C4H16N2O8S2Zn (C2/m) was studied in r²SCAN+rVV10, where its electron effective mass along b equals 0.57 m₀, its electron effective mass m* along a direction tilted 3° from the reciprocal axis a* equals 0.79 m₀ and its conduction-band effective mass at 3° from the c axis equals 0.90 m₀.
Within r2SCAN, NaCa2RhO4 (Cmmm) is found to have an electron effective mass along b of 0.73 m₀, an electron effective mass along [100] of 0.85 m₀ and an electron effective mass along c of 1.0 m₀.
Within r²SCAN+U, ZnVF6 (C2/m) is found to have an electron effective mass at 17° from the normal to the ab plane of 18 m₀ and an electron effective mass along b of 24 m₀.
Within r²SCAN+rVV10, CsCeSe2 (P63/mmc) is found to have an electron eff. mass (ab plane) of 9.5 m₀ and an electron effective mass along c of 14 m₀.
K2NaCdBr5 (Cmc21) was studied in r²SCAN+rVV10, where its electron effective mass along [100] equals 0.34 m₀, its electron effective mass along c equals 0.40 m₀ and its electron effective mass along b equals 0.61 m₀.
CdZnS2 (P3m1) was studied in r2SCAN, where its electron eff. mass (ab plane) equals 0.19 m₀ and its electron effective mass along c equals 0.17 m₀.
La3NSe3 (C2/m) was studied in r²SCAN+rVV10, where its conduction-band effective mass at 19° from the c axis equals 1.3 m₀, its electron effective mass along b equals 1.6 m₀ and its electron effective mass m* along a direction tilted 19° from the reciprocal axis a* equals 1.7 m₀.
Within r²SCAN+U, Na2CaUO4 (P2/m) is found to have a conduction-band effective mass at 4° from the c axis of 2.5 m₀, an electron effective mass along b of 5.2 m₀ and an electron effective mass m* along a direction tilted 4° from the reciprocal axis a* of 17 m₀.